According to PBEsol ΔSCF on r²SCAN+rVV10 geometries, a C atom (in C10H15Sr; bonded to 3 H and C; one of 5 alike) of reacted Sr(C5Me5)2 (split into C10H15Sr (on O) and C10H16 (with H from the slab, with no bond to the surface)) on low-cristobalite SiO2 (101) facet terminated by single silanols at 4.9/nm² (surface concentration Γ = 0.61 nm⁻²) (remark: its lab check passed, but had no case like this; other products may be lower) has a C 1s binding energy (referenced to the vacuum level of the adsorbate-free surface, calibrated to one measured line) of 289.70 eV.
According to HSE06 ΔSCF on r²SCAN+rVV10 geometries, a C atom (in CH3Cl2Si; bonded to 3 H and Si) of reacted SiMeCl3 (split into CH3Cl2Si (on O) and Cl (on Hf)) on a-HfO2 with OH coverage of 6.7 nm⁻² (surface concentration Γ = 0.84 nm⁻²) (remark: its lab check passed, but had no case like this; one small patch, and a learned potential made the glass; other products may be lower) has a C 1s binding energy (referenced to the vacuum level of the adsorbate-free surface, calibrated to one measured line) of 289.08 eV.